At the DFT-r2SCAN level, RuSiTe4 (P2_1/c, No. 14) (1:1 superlattice) shows a mass density of 7.044 g/cc, a mean nearest-neighbor separation of 2.685 Å, a unit-cell parameter a of 6.751 Å, a b of 6.631 Å, a cell parameter along the c axis of 6.739 Å and a cell angle beta (conventional cell) of 91.67 °. According to HSEsol, Ti2Al3Pt3 (R-3m, No. 166) (2:2 superlattice) has a mean atomic volume of 14.8 Å³ per atom. At the PET-OMAD-S+D3(BJ) (machine-learned potential) level, MgPbP2 (I-42d, No. 122) shows an E_f of 0.02 eV/atom. According to WC, HfNiAuSi2 (I-4m2, No. 119) has a mean density of states in a window of roughly ±0.4 eV centred on E_F of 0.354 states/eV per atom. In experiments on Ti3Pt (Pm-3n), the band gap is 0 eV (A15, a metal, no gap). According to DFT-HSE06, Ti3Pt (Pm-3n) has a calculated E_gap of 0.00 eV. When In (I4/mmm) is measured, the C11 is 44.5 GPa (single crystal, 293 K), the C12 is 40.06 GPa (tetragonal, single crystal, 300 K, adiabatic), the C13 is 41.5 GPa (tetragonal, single crystal), the C33 is 45.15 GPa (bct, single crystal, 300 K) and the C44 is 6.6 GPa (tetragonal). According to WC, In (I4/mmm, No. 139) has a mean density of states in a window of roughly ±0.4 eV centred on E_F of 0.456 states/eV per atom, an elastic stiffness coefficient c11 of 44.69 GPa, an elastic stiffness coefficient c12 of 46.99 GPa, an elastic stiffness coefficient c13 of 43.47 GPa, an elastic stiffness coefficient c33 of 41.32 GPa and an elastic stiffness coefficient c44 of 8.54 GPa. According to PET-OMat-S (machine-learned potential), Ta2VRu (P4/mmm) has an elastic stiffness coefficient c44 of 88.16 GPa, a maximum zone-centre phonon frequency ω_max of the modelled cell of 286.9 cm^-1, a ν_H of 0.318, a longitudinal acoustic velocity (polycrystalline average) of 5.059 km/s, a polycrystalline transverse sound velocity of 2.612 km/s and a Debye temperature Θ_D from the average sound velocity of 346.8 K. At the DFT-r2SCAN level, a 2D sheet of SnZnS2 (two stacked monolayers, same orientation, sulfur over hollow sites) shows a mean density of states in a window of roughly ±0.2 eV centred on E_F of 0.218 states/eV per atom. According to RPA@r2SCAN, Ti2CrWMn2 (P4mm) (1 + 1 superlattice) has an E_f of -0.12 eV/atom. According to DFT-r2SCAN, Ta4ReWMn2 (Pmm2, No. 25) has a calculated E_gap of 0.00 eV. At the PBEsol+SOC level, Pt2NiGa (I4/mmm, No. 139) shows a calculated E_gap of 0.00 eV. According to DFT-PBEsol, CaSn2S3 (P-3m1, No. 164) has a mean atomic volume of 23.7 Å³ per atom.